Computed values

TASK run on PtPdAgAl in P4mm finished: mean density of states in a window of roughly ±0.4 eV centred on EF = 0.240 states/eV per atom
r2SCAN+SOC run on Nb3Se4 in P63/m, Lu substituting for Nb, 1 in 12 finished: mean density of states in a window of roughly ±0.4 eV centred on EF = 0.321 states/eV per atom
DFT-HSE06 run on PdCu2Sn2 in P-6m2 finished: mean density of states in a window of roughly ±0.4 eV centred on EF = 0.239 states/eV per atom
r2SCAN+rVV10 run on Sc2RuZn4 in P4/nmm finished: mean density of states in a window of roughly ±0.4 eV centred on EF = 0.237 states/eV per atom
DFT-PBEsol run on MoAl5 in P6322, point defect In_Al (site 2 of 3), substitution level 1/30 finished: mean density of states in a window of roughly ±0.4 eV centred on EF = 0.201 states/eV per atom
DFT-HSE06 run on Hf8PtAu15Al8 in F-43m (remark: doubtful) finished: mean density of states in a window of roughly ±0.4 eV centred on EF = 0.207 states/eV per atom
DFT (LDA) run on ordered ScSe0.8S0.2 in I4/m, point defect Te_Se, substitution level 1/12 finished: mean density of states in a window of roughly ±0.4 eV centred on EF = 0.540 states/eV per atom
mBEEF run on WMo2CrC4 in Pmm2 finished: mean density of states in a window of roughly ±0.4 eV centred on EF = 0.240 states/eV per atom